According to HSE, elpasolite YNaRb$_2$F$_6$ has a ΔE$_f$ of -3.5 eV/atom. According to HSEsol, chalcopyrite CdSiAs$_2$ has a net spin moment of 0.0 μ_B/atom. According to r²SCAN+rVV10, NiMgRb$_2$Cl$_6$ [P4/mmm, tetragonal] has an atomic volume of 23 Å³ per atom. According to r²SCAN, Hf$_7$Ge$_3$O$_{20}$ [Pban, orthorhombic] has a ΔE$_f$ of -3.2 eV/atom. According to DD-r²SCANH, nitratine (NaNO$_3$) [R$\bar{3}$c, rhombohedral] has a calculated electronic band gap of 8.5 eV. At the r²SCAN+rVV10 level, Bi$_2$TbO$_4$I [P4/mmm, tetragonal] (remark: 4f moments left out) shows a net spin moment of 0.0 μ_B/atom. At the r²SCAN+rVV10 level, Tm$_2$CaO$_4$ [Fd$\bar{3}$m, cubic] shows a ρ of 7.03 g cm⁻³ and an E$_{hull}$ (compound itself excluded from the hull) of 52 meV/atom. According to r²SCAN, Li$_3$SbS$_4$ [I$\bar{4}$3m, cubic] has a net spin moment of 0.0 μ_B/atom. At the HSE level, BePb$_3$O$_4$ [P6$_3$, hexagonal] shows a calculated smallest direct gap of 3.70 eV, a ρ of 7.89 g cm⁻³ and an E$_{hull}$ (compound itself excluded from the hull) of 22 meV/atom. At the r²SCAN+U level, MoW$_2$O$_6$ [P4$_2$/mnm, tetragonal] shows a largest site-resolved magnetic moment of 1.71 μ_B, a magnetization of 0.66 T and an energy advantage of parallel spin alignment over the best alternative arrangement of 18 meV per magnetic atom. According to r²SCAN, Ca5(O2)4Cl2 [C2] has an atomic volume of 15 Å³ per atom. According to r²SCAN, MgBaSi$_2$O$_6$ [I4/m, tetragonal] has an atomic volume of 14 Å³ per atom. At the GGA-PBE level, L21 MnIr$_2$Si shows a ΔE$_f$ of -0.3 eV/atom. According to an optimally tuned hybrid (PBE-based, with a spin-orbit correction), K2SnGeF6 [Pm] has a calculated difference between the minimum direct gap and the fundamental gap with the optimally tuned hybrid functional of 0.09 eV. According to HSE, AcTeBr [Pnma, orthorhombic] has a calculated smallest direct gap of 1.72 eV. At the r²SCAN level, SnTh [Cmcm, orthorhombic] (nonmagnetic calculation) shows a G of 32 GPa and a Young's modulus of 85 GPa. At the r²SCAN level, Sc$_2$AsSe [P4/mmm, tetragonal] shows an atomic volume of 20 Å³ per atom. According to r²SCAN+rVV10, Tl$_8$Rb$_6$O$_6$Te [R$\bar{3}$, rhombohedral] has an atomic volume of 31 Å³ per atom. According to r²SCAN, W$_2$HfTe$_4$S$_2$ [Pm, monoclinic] has a ρ of 7.80 g cm⁻³, an energy of cohesion of 4.82 eV/atom and an electronic density of states at the Fermi level N(E$_F$) of 0.138 per eV per atom. According to GGA-PBE, Ni$_3$EuCa$_2$Si$_3$ [P$\bar{6}$2m, hexagonal] has a net spin moment of 0.0 μ_B/atom. At the PBE0 level, AlYF$_6$ [Fm$\bar{3}$m, cubic] shows a net spin moment of 0.0 μ_B/atom. According to r²SCAN+rVV10, InLuRb$_2$Br$_6$ [Pc, monoclinic] has a ΔE$_f$ of -1.8 eV/atom. According to r²SCAN, Sn$_2$Mn$_4$La [P4$_2$/mnm, tetragonal] has a ΔE$_f$ of -0.3 eV/atom. According to r²SCAN, PbPdO4 [P2/m] has a ΔE$_f$ of -0.7 eV/atom.